Computed values

According to DFT (r2SCAN), AgCoF5 (C2/c, monoclinic) has a density of 4.54 g/cm³, an energy above competing phases of 0 meV/atom and a cohesive energy of 3.52 eV/atom. According to r²SCAN+rVV10, AuHg3As2Cl (R-3m) has a formation energy of -0.1 eV/atom.